Compound & Space group & Method & Reflectance (450 nm) [%] & Reflectance (550 nm) [%] & Reflectance (633 nm) [%] & Reflectance (650 nm) [%] \\
\hline
rhombohedral Ba$_2$PtCuZn$_6$ & R$\bar{3}$m, no. 166 & r2SCAN & 43 & 58 & 59 & 59 \\